{"compound": "VCoNiRh", "space_group": "#47", "method": "r2SCAN with spin–orbit coupling", "orbital moment of Rh for a-axis magnetisation [μ_B]": 0.021}
{"compound": "FeGaGe", "space_group": "#70", "method": "r2SCAN with spin–orbit coupling", "orbital moment of Fe for c-axis magnetisation [μ_B]": 0.049, "orbital moment of Ge for c-axis magnetisation [μ_B]": -0.003, "orbital moment μ_L of Fe for b-axis magnetisation [μ_B]": 0.044, "orbital moment μ_L of Ge for b-axis magnetisation [μ_B]": 0.000}
{"compound": "MnIrP", "space_group": "Pnma", "method": "r2SCAN with spin–orbit coupling", "orbital moment μ_L of Mn for b-axis magnetisation [μ_B]": 0.032, "orbital moment μ_L of Ir for b-axis magnetisation [μ_B]": 0.024, "orbital moment μ_L of P for b-axis magnetisation [μ_B]": 0.000, "orbital moment of Mn for a-axis magnetisation [μ_B]": 0.026, "orbital moment of Ir for a-axis magnetisation [μ_B]": 0.026, "orbital moment of P for a-axis magnetisation [μ_B]": 0.002}
{"compound": "CrRhAs2", "space_group": "Pmc21", "method": "r2SCAN with spin–orbit coupling", "orbital moment of Cr for a-axis magnetisation [μ_B]": 0.004, "orbital moment of Rh for a-axis magnetisation [μ_B]": 0.004, "orbital moment μ_L of Cr for b-axis magnetisation [μ_B]": 0.003, "orbital moment μ_L of Rh for b-axis magnetisation [μ_B]": 0.002}